Simulation summary

CaZnGa2Si (Imm2) / AM05 (remark: doubtful: it includes the strain energy of another functional's geometry) / formation enthalpy: -0.35 eV per atom
L10 RhV / DFT-HSE06 / formation enthalpy: -0.47 eV per atom
AlGaIn6As8 (R3m, #160) / DFT-r2SCAN / formation enthalpy: -0.41 eV per atom
SnWMoS6 (Cm) / optB88-vdW / formation enthalpy: -0.66 eV per atom
A15 PdV3 / DFT-r2SCAN / formation enthalpy: -0.15 eV per atom
VAgBaKSe4 (I-4, #82) / vdW-DF-cx (remark: doubtful: it includes the strain energy of another functional's geometry) / formation enthalpy: -0.94 eV per atom
PdMoTiHf (P4mm, #99) / DFT (LDA) (remark: doubtful: it includes the strain energy of another functional's geometry) / formation enthalpy: -0.43 eV per atom
NbScO4 (I41/a, #88) / DFT (LDA) (remark: doubtful: it includes the strain energy of another functional's geometry) / formation enthalpy: -3.47 eV per atom
GaLaSiN (P4/nmm, #129) / DFT-r2SCAN / formation enthalpy: -0.77 eV per atom
Ga2InNAs2 (Imm2, #44) / DFT-PBEsol / formation enthalpy: -0.09 eV per atom
Ti3Y (Cmcm, #63) / DFT-HSE06 (remark: doubtful: it includes the strain energy of another functional's geometry) / formation enthalpy: 0.26 eV per atom
AlGa2In3As6 (P3m1, #156) / PET-MAD-S 1.6 (machine-learned potential) / formation enthalpy: -0.40 eV per atom
SnZn2SiAs2P2 (P1, #1) / DFT (LDA) (remark: doubtful: it includes the strain energy of another functional's geometry) / formation enthalpy: -0.19 eV per atom
Au2KRbSe2 (P-3m1, #164) / DFT-PBEsol / formation enthalpy: -0.64 eV per atom
NbNiGe (P-62m) / PET-OMat-S (machine-learned potential) / formation enthalpy: -0.43 eV per atom
OsSi4As4 (P1, #1) / DFT-r2SCAN / formation enthalpy: -0.20 eV per atom
Al2Ti2Zr (P4/mbm, #127) / DFT-PBEsol / formation enthalpy: -0.32 eV per atom
MnFeGa (I4mm) / DFT-PBEsol / formation enthalpy: -0.06 eV per atom
Cu3RhTi4 (P4mm, #99) / vdW-DF-cx (remark: doubtful: it includes the strain energy of another functional's geometry) / formation enthalpy: -0.26 eV per atom
ZnTi5 (P4/mmm, #123) / PET-OMAD-S (machine-learned potential) (remark: doubtful: it relaxed to a cell whose proportions differ from the given one's by over 8%) / formation enthalpy: -0.06 eV per atom
ordered Ta1.5Nb1.5Ir (Pmm2, #25) / DFT-r2SCAN / formation enthalpy: -0.51 eV per atom
NbMo2C2 (R-3m) / SG4 / formation enthalpy: -0.34 eV per atom
In2LiPd (Fm-3m, #225) / DFT-r2SCAN / formation enthalpy: -0.52 eV per atom
ZrZnSb2 (Amm2) / DFT (LDA) (remark: doubtful: it includes the strain energy of another functional's geometry) / formation enthalpy: -0.40 eV per atom